Simulation summary

At the DFT-r2SCAN level, BaSrAuGe2Si (Fmmm, no. 69) shows a shear elastic modulus of 40.7 GPa, an E of 99.1 GPa, a Poisson's ratio of 0.22, a ρ of 6.35 g/cm³, a bulk modulus under hydrostatic loading of 56.8 GPa and a universal anisotropy factor AU of 0.47.

At the r²SCAN+U level, YMnCrO5 (P21/c) shows a depth of the other spin channel's band edge below the valence band maximum of 1.35 eV and a CBM offset between the two spin channels of 2.13 eV.

According to DFT-r2SCAN, TiV8W3 (P3m1, no. 156) has a number of electrons in occupied 3d states per Ti atom of 2.8, a titanium 3d band centre (filled states only, Fermi level at zero) of -1.31 eV, a number of electrons in occupied 3d states per V atom of 4.0, a vanadium 3d band centre (filled states only, Fermi level at zero) of -1.64 eV, a number of electrons in occupied 5d states per W atom of 5.0 and a tungsten 5d band centre (filled states only, Fermi level at zero) of -2.14 eV.

At the DFT-r2SCAN level, Sr7SiN6 (Pbcn, no. 60) shows a number of electrons in occupied 3p states per Si atom of 1.1, a DOS-weighted average of E − E_VBM over occupied Si 3p states of -2.99 eV, a number of electrons in occupied 2p states per N atom of 4.7 and a DOS-weighted average of E − E_VBM over occupied N 2p states of -1.07 eV.

According to r²SCAN shifted to the HSE06 gap, Cs3Ca2PaO6 (C2/m) has a long-wavelength refractive index of 1.89, a clamped-ion dielectric permittivity ε(∞) of 3.56, an index of refraction n for 589 nm light of 1.92, a Δn(λ → ∞) of 0.029, a double refraction for 589 nm light of 0.029 and an Abbe's number of 38.

According to r²SCAN+U, Li2AgUBr8 (P-1, no. 2) has a minimum Li–Br interatomic distance of 2.50 Å, a minimum Ag–Br interatomic distance of 2.59 Å and a minimum U–Br interatomic distance of 2.67 Å.

According to DFT-r2SCAN, Li2RhO3 (Fddd, no. 70) has a computed band gap of 0.00 eV.

At the DFT-r2SCAN level, CaRuPF (P4/nmm, no. 129) shows an imaginary part of the interband dielectric function at 0.5 eV of 0.04, an imaginary part of the interband dielectric function at 0.75 eV of 1.8, an imaginary part of the interband dielectric function at 1 eV of 3.5, an imaginary part of the interband dielectric function at 1.25 eV of 3.8, an imaginary part of the interband dielectric function at 1.5 eV of 4.5 and an imaginary part of the interband dielectric function at 2 eV of 12.

At the r²SCAN+rVV10 level, Ca3SbP (P21/c, no. 14) shows a Bader volume averaged over Ca sites of 15.5 Å3, a Bader volume averaged over Sb sites of 55.9 Å3 and a Bader volume averaged over P sites of 37.6 Å3.

According to r²SCAN+rVV10, Y4SnPSe2 (P2/m) has a real part ε1 of the complex permittivity for 633 nm light of 5.1 and an imaginary dielectric function ε2(633 nm) of 8.0.

According to DFT-r2SCAN, BaNbF7 (P21/m, no. 11) has a B0 of 45 GPa.

According to r²SCAN+U, SrCaNiWO6 (Pc, no. 7) has a minimum W–O interatomic distance of 1.91 Å, a minimum Ni–O interatomic distance of 2.05 Å, a minimum Ca–O interatomic distance of 2.37 Å and a minimum Sr–O interatomic distance of 2.47 Å.

At the r²SCAN+U level, CaCuW2O8 (P-1) shows a minimum W–O interatomic distance of 1.75 Å, a minimum Cu–O interatomic distance of 1.89 Å and a minimum Ca–O interatomic distance of 2.28 Å.

According to r²SCAN+rVV10, C11H10N2O5 (P-1, no. 2) has a single-crystal elastic constant C11 of 23.2 GPa, a single-crystal elastic constant C12 of 8.5 GPa, a single-crystal elastic constant C13 of 14.5 GPa, a single-crystal elastic constant C22 of 24.7 GPa, a single-crystal elastic constant C23 of 12.7 GPa and a single-crystal elastic constant C33 of 21.1 GPa.

At the r²SCAN+rVV10 level, C19H17N (P21, no. 4) shows an electron effective mass me* along the a direction of 2.0 mₑ and an electron effective mass along b of 9.3 mₑ.

According to DFT-r2SCAN, Lu5Ni19B6 (P6/mmm) has a width of the hyperbolic region of 0.00 eV and an average interband contribution to Im(ε) in the 800–2500 nm range of 46.